formula, symmetry, case, method, remark, result
cubic Al1 Mo3, Pm-3n, "chemical (antisite) disorder, long-range order parameter S = 0.50, with 1 fully ordered and 0 fully disordered, static lattice, directionally averaged", PBEsol + Kubo-Greenwood, not checked against measurements, residual resistivity 106 μΩ cm
reaction Ru(C2H5)Cp(CO)2* → Ru(C2H5)Cp(CO)* + CO* on Ru(0001) precovered with 5.0 C2H5 per nm², -, in-plane cell area 1.59 nm², harmonic transition-state theory on RPBE//rev-vdW-DF2, "the layer rearranges into a higher form than its reference, and a lower one may exist; the search may have missed a lower arrangement of the layer; may be too fast, as any rise to the separated fragments isn't counted; the reactant is unbound in this method, so this means little", log10 of the forward rate constant in s⁻¹ (200 °C) 7.7; log10 of the forward rate constant in s⁻¹ (300 °C) 8.7; log10 of the forward rate constant in s⁻¹ (400 °C) 9.4
cubic Mo, Im-3m, "brittle cleavage along a (110) sheet of S solutes occupying Mo lattice sites, S coverage 3.56 atoms nm⁻² or 1 per 4 primitive 1×1 cells, no net cell charge, cleavage through a 2.23 Å interlayer gap", RPBE on rescaled r²SCAN geometries, not checked against measurements, relaxed work of separation (both faces together) 3.73 J/m²
"an extra In atom in hydrogenated amorphous silicon, with 10% H", -, "charge +2, Fermi level at mid-gap, mean over cells' lowest sites", r²SCAN+rVV10 on r²SCAN geometries, not checked against measurements; a learned potential made the glass; charge or spin leaves the guest in some cells; the glass settled further in some cells, solution energy (against bulk In) 0.93 eV; solution energy (against a free In atom) -1.71 eV
gas-phase reaction Al(OH)2 → Al(OH) + OH, -, -, a collision-limit estimate on PBE0-D3(BJ), not checked against measurements, log10 of an upper bound on the high-pressure rate constant in s⁻¹ (200 °C) -19.3; log10 of an upper bound on the high-pressure rate constant in s⁻¹ (300 °C) -13.0; log10 of an upper bound on the high-pressure rate constant in s⁻¹ (400 °C) -8.6
second transition state in the aqueous oxidation of the Ge-Si bond of Ge(SiH3)(OH)2-SiH3 (a cluster model of SiGe) by HOCl, -, "3 further explicit waters, etchant at 1 mol/L, multistep oxidation; at this point: H transfer", B3LYP-D4/C-PCM, -, Ge-Si distance (bond to the leaving group) 2.715 Å; magnitude of the imaginary frequency 446 cm-1
substitutional Re on the Se site in freestanding 2H-WSe2 monolayer, -, -, r²SCAN+rVV10, such values missed their lab check, transition level above valence band (+1/0) -0.02 eV; transition level below conduction band (+1/0) 1.73 eV; transition level relative to the vacuum level (+1/0) -5.37 eV; transition level above valence band (0/-1) 1.54 eV; transition level below conduction band (0/-1) 0.16 eV; transition level relative to the vacuum level (0/-1) -3.80 eV
amorphous oxide with a metal composition of In:Ga:Zn = 1:4:1, -, "O atom (bonded to 3 Ga; 2.83 Å from the defect) at an O vacancy holding one H (charge -1; as H on metal; the missing O was bonded to 1 In and 2 Ga; nearest metals Ga at 1.7 Å, In at 1.8 Å, Ga at 2.3 Å, Ga at 3.2 Å and Ga at 3.3 Å)", DFT (r2SCAN), "not checked against measurements; a learned potential made the glass; metals trap two of the electrons, and in HSE06 such forms are almost never as stable as charge +1; without the cell's charged background, about 0.2 eV higher per unit of positive charge; with the core hole its sign may differ", initial-state O 1s binding-energy shift (relative to its element's mean in the defect-free film) -0.30 eV; initial-state O 1s binding-energy shift (relative to the same atom without the defect) 0.04 eV